First-principles data

formula & symmetry & case & method & remark & result & experimental value \\
\hline
cubic Co2 Fe1 Si1 & Fm$\bar{3}$m, cubic & - & PBEsol & - & cell parameter a 5.545 Å; D$_{calc}$ 7.863 g/cm^3; mean distance to the closest neighbouring atom 2.401 Å; shortest bond length from Co to its first coordination sphere 2.401 Å; longest center-to-vertex distance in the Co coordination polyhedron 2.401 Å & a = 5.64 Å (Heusler) \\
monoclinic ordered Ga$_{0.5}$Al$_{0.5}$N & Cm, monoclinic & biaxially strained by -1.6% in the (001) plane & HSE06@PBE & - & computed band gap E$_g$ 4.41 eV & - \\
hexagonal Au3 Co1 In3 Pd2 & P$\bar{6}$2m, hexagonal & under 5 GPa pressure & PBEsol & - & electronic density of states near the Fermi level (within about 0.2 eV) 0.428 states/eV per atom; electron spin polarization in an energy window around E$_F$ -26.15 %; maximum site-projected spin moment 1.528 μ_B & - \\
rhombohedral Ag1 N2 Nb1 & R$\bar{3}$m, rhombohedral & - & PBEsol & - & formation enthalpy -0.42 eV/atom & - \\
orthorhombic Cr1 Cu1 Ni2 & F222, orthorhombic & - & PBEsol & - & D$_{calc}$ 8.710 g/cm^3; mean distance to the closest neighbouring atom 2.475 Å; cell parameter a 4.949 Å; length of lattice vector b 4.954 Å; lattice parameter c 7.244 Å; average of the 12 shortest interatomic distances from the Cu site 2.505 Å & - \\
cubic Co1 Cu1 Rh1 Ta1 & F$\bar{4}$3m, cubic & - & PBEsol & - & C$_{44}$ 126.8 GPa; Poisson's ratio ν$_H$ in the Hill approximation 0.401 & - \\
tetragonal Ni3 Pt5 Si4 & I$\bar{4}$2m, tetragonal & I$\bar{4}$2m configuration, 42% heteroatomic pairs & HSE06 & doubtful: it includes the strain energy of another functional's geometry & ΔE relative to the I$\bar{4}$2m ordered structure (75% unlike pairs) 22.03 meV per atom & - \\
Tl2TeS4 & C2/m & - & HSE06+D3 & - & computed band gap E$_g$ 1.34 eV & - \\